DFT results

Calculations on TaMo6 (Fmmm, #69) with mBEEF (remark: doubtful: it includes the strain energy of another functional's geometry) yield a relative energy E_rel (reference: I4/mmm structure) of 29.91 meV atom⁻¹.

Calculations on PtAg3 (P63/mmc) (started as Cmcm) with EAM (force field) yield a relative energy E_rel (reference: I4/mmm structure) of 232.3 meV atom⁻¹.